Simulation summary

Formula	System	Theory	Remark	Base-10 logarithm of the high-pressure limiting rate constant (in s⁻¹) at 200 °C	Base-10 logarithm of the high-pressure limiting rate constant (in s⁻¹) at 300 °C	Base-10 logarithm of the high-pressure limiting rate constant (in s⁻¹) at 400 °C
gas-phase reaction Mg(OiPr)2 → MgH(OiPr) + Me2CO	-	transition-state theory on ωB97M-V//PBE0-D3(BJ)	not checked against measurements; the saddle lies below the separated products	0.5	2.9	4.5
gas-phase reaction GeMe3(OEt) → GeHMe3 + MeCHO	-	transition-state theory on PBE0-D3(BJ)	not checked against measurements	-14.4	-9.5	-6.1
the gas-phase reaction GeH3(iPr) → GeH4 + propene	-	transition-state theory on r2SCAN-D4//ωB97M-V	not checked against measurements	-28.4	-21.1	-15.9
gas-phase reaction Zr(NMe2)3(OtBu) → Zr(NMe2)3(OH) + Me2C=CH2	-	transition-state theory on ωB97M-V//PBE0-D3(BJ)	not checked against measurements	-15.1	-10.0	-6.4
gas-phase reaction AlH2(SH) → AlH + H2S	-	transition-state theory on PBE0-D3(BJ)	not checked against measurements	-15.6	-10.4	-6.8
gas-phase reaction GaH2(NEtMe) → GaH2(NHMe) + C2H4	-	transition-state theory on ωB97M(2)//PBE0-D3(BJ)	not checked against measurements	-20.7	-14.7	-10.5
gas-phase reaction SiMe3(nPr) → SiHMe3 + propene	-	transition-state theory on ωB97M-V//PBE0-D3(BJ)	not checked against measurements	-26.6	-19.6	-14.7
the gas-phase reaction SiMe3(iPr) → SiHMe3 + propene	-	transition-state theory on r2SCAN-D4//PBE0-D3(BJ)	not checked against measurements	-26.3	-19.4	-14.6
gas-phase reaction Ti(vinyl)(OMe)3 → TiH(OMe)3 + C2H2	-	transition-state theory on CCSD(T)//PBE0-D3(BJ)	not checked against measurements	-9.4	-5.4	-2.5
gas-phase reaction ZnCl(OEt) → ZnHCl + MeCHO	-	transition-state theory on CCSD(T)//PBE0-D3(BJ)	not checked against measurements	-2.9	0.0	1.9
gas-phase reaction Ti(nBu)Cl3 → TiHCl3 + C4H8	C4H8: 1-butene	transition-state theory on CCSD(T)//PBE0-D3(BJ)	not checked against measurements; the saddle lies below the separated products	-1.4	1.1	2.9
gas-phase reaction ZnCl(NEt2) → ZnHCl + EtN=CHMe	-	transition-state theory on r2SCAN-D4//PBE0-D3(BJ)	not checked against measurements	-5.1	-1.8	0.5
gas-phase reaction BiH2(NHtBu) → BiH + tBuNH2	-	transition-state theory on ωB97M-V//PBE0-D3(BJ)	not checked against measurements; the products need a change of spin	-3.2	-0.4	1.7
the gas-phase reaction HfEt4 → HfHEt3 + C2H4	-	transition-state theory on PBE0-D3(BJ)	not checked against measurements; the saddle lies below the separated products	-2.0	0.5	2.3
the gas-phase reaction TaO(OiPr)3 → TaO(OH)(OiPr)2 + propene	-	transition-state theory on PBE0-D3(BJ)	not checked against measurements	-11.5	-6.9	-3.6
the gas-phase reaction Mg(OtBu)2 → Mg(OH)(OtBu) + Me2C=CH2	-	transition-state theory on ωB97M-V//PBE0-D3(BJ)	not checked against measurements	-14.8	-9.6	-6.0